Simulation summary

Within DD-PBE0 on HSE06 geometries, Al on Si's site next to interstitial Cr in diamond cubic Si (Fd-3m) (charge 0, spin 5/2, about C3v symmetry, nucleus: Si with 3 Si at 2.34 to 2.39 Å, 1 Al at 2.48 Å and 1 Cr at 2.73 Å, 2.73 Å from the atom with the most spin, mean of 3 alike) is found to have a net spin within the atom's Voronoi cell of 0.066 electrons.